* NaCuIn2Se4 (Aem2): DFT (r2SCAN) strong-absorption onset (α = 10 μm⁻¹) 1.758 eV, spectral reflectance at 589 nm 29.98 %, real refractive index (589 nm) 2.961, absorption index k at 589 nm 1.107, real refractive index (193 nm) 2.027, absorption index k at 193 nm 1.635
* Al2SSeTe (P1): DFT (r2SCAN) strong-absorption onset (α = 10 μm⁻¹) 3.481 eV, spectral reflectance at 589 nm 20.05 %, real refractive index (589 nm) 2.621, absorption index k at 589 nm 0.017, real refractive index (193 nm) 2.294, absorption index k at 193 nm 2.170
* Ba2CoZnO2S2 (P3m1), keeping the Sr2CoZnO2S2 lattice: hybrid DFT (HSE06) strong-absorption onset (α = 10 μm⁻¹) 4.430 eV, spectral reflectance at 589 nm 13.63 %, real refractive index (589 nm) 2.171, absorption index k at 589 nm 0.000, real refractive index (193 nm) 2.596, absorption index k at 193 nm 0.697
* CsRbK2Sr4Bi4 (I4mm), -1.6% isotropic strain within the (001) plane: DFT (r2SCAN) strong-absorption onset (α = 10 μm⁻¹) 2.075 eV, spectral reflectance at 589 nm 29.24 %, real refractive index (589 nm) 3.272, absorption index k at 589 nm 0.495, real refractive index (193 nm) 1.085, absorption index k at 193 nm 1.146